* TaW2Mo8 [C2/m]: r2SCAN+SOC (remark: doubtful: it includes the strain energy of another functional's geometry) formation enthalpy -0.05 eV/atom
* BaCu2Al [P63/mmc]: PET-OMat-S (machine-learned potential) formation enthalpy -0.19 eV/atom
* Ca2Pd6Ge3 [#189]: DFT (PBEsol) formation enthalpy -0.65 eV/atom
* Mg2Y3In [#123]: r2SCAN+D3(BJ)-ATM formation enthalpy -0.32 eV/atom